Computed values

Crystal	Space group	Theory	Bulk modulus K [GPa]
GeTiS2Se2	P3m1, #156	rVV10	38